[r2SCAN meta-GGA] tetragonal NbRu4Al3 (space group P4/mmm): mean atomic volume = 13.9 Å3/atom